r2SCAN+rVV10 predicts that Sn3AsTeSe (space group P21/m) has a permittivity at 633 nm (ε1) of 17 and a permittivity at 633 nm (ε2) of 31.